Calculated properties

With HSE06+D3, we obtain for a sheet of InGa3Se3S in Pm (1 layer) (remark: doubtful) a VBM depth below vacuum of 6.48 eV.
With WC, we obtain for a Bi-on-Si substitution (Bi_Si) in monoclinic CdCu2SiSe2Te2 in #5 (on 1 of 5 sublattice sites) (remark: doubtful: the moment doesn't fit the electron count, so bands are partly filled on this k-mesh) a cell spin magnetic moment of 0.661 μ_B and a maximum site-projected spin moment of 0.049 μ_B.
Calculations on NaBaSr3Ta3O12 in R-3m with r2SCAN+rVV10 (remark: doubtful: the cell and its end members may not have kept one structure) yield an excess enthalpy over a mechanical mixture of Im-3m NaBa4Ta3O12 and Im-3m NaSr4Ta3O12 of 1.695 meV/atom.
Calculations on Ag4Hg2Sn2Se3S5 in P1 with MS-PBEl (remark: doubtful: it includes the strain energy of another functional's geometry) yield a formation energy of -0.17 eV atom⁻¹.
Calculations on Cd substituting for Ti in ε-Ti2N in P42/mnm (1 in 16) with DFT (PBEsol) yield a substitutional energy of 4.04 eV.
With DFT (PBEsol), we obtain for a Ru-on-Rh substitution (Ru_Rh) in tetragonal NiRh2ScB in #123 (on 1 of 12 sublattice sites) a density of states N(E) averaged over approximately EF ± 0.4 eV of 0.421 states/eV per atom.
Calculations on Sm2O3 in P-3m1 with r2SCAN-L yield a density of states N(E) averaged over approximately EF ± 0.2 eV of 1.686 states/eV per atom, a near-EF spin polarization of 100 % and a maximum site-projected spin moment of 4.903 μ_B.
With DFT (r2SCAN), we obtain for a Bi-on-Cu substitution (Bi_Cu) in trigonal ZnCuO2 in #156 (x_Bi = 25%) a density of states N(E) averaged over approximately EF ± 0.4 eV of 0.508 states/eV per atom.
Calculations on the (010) surface of Cs2BaCd2O4 in C2/m (4.0 Å film) with DFT (r2SCAN) yield an E_vac − E_CBM of 1.08 eV.
With PET-OMat-S (machine-learned potential), we obtain for tetragonal TaHfC2 in #129 a formation energy of -0.84 eV atom⁻¹.
With rVV10, we obtain for a neutral S vacancy (Vac_S) (site 2 of 9) in trigonal VHf4S9Te in #156 (cell size N_atoms = 45) a mean outward displacement of first-shell atoms from the defect site of 0.301 angstrom and a displacement d_max of the most displaced host atom of 0.324 angstrom.
Calculations on monoclinic Al4Cu6NiCo in #12 with EAM (force field) yield a Hill shear modulus of 25.43 GPa, a Hill Young's modulus EH of 69.21 GPa, a frequency of the highest optical mode at Γ in the computed cell of 355.9 cm^-1, an excess enthalpy over a mechanical mixture of P-3m1 NiCu3Al2 and P-3m1 CoCu3Al2 of 0.115 meV/atom, a Poisson's ratio from the Hill-averaged bulk and shear moduli of 0.361 and a longitudinal sound speed in the polycrystalline material of 4.311 km/s.
Calculations on the (110) surface of Nb2FePd in P4/mmm (7.9 Å film) with hybrid DFT (HSE06) yield a density of states N(E) averaged over approximately EF ± 0.2 eV of 0.658 states/eV per atom.
Calculations on a neutral P vacancy (V_P) in tetragonal InPt4P in #123 (cell size N_atoms = 24) with LAK yield a density of states N(E) averaged over approximately EF ± 0.4 eV of 0.378 states/eV per atom.
With r2SCAN+SOC, we obtain for orthorhombic SnAu5Ag3 in #44 a V/N of 17.9 Å³ per atom.
Calculations on a (11-20) slab of trigonal WTaTi in #156 (d_slab = 4.5 Å) with hybrid DFT (HSE06) (remark: doubtful: it includes the strain energy of another functional's geometry) yield an E_surf of 2.73 J/m2.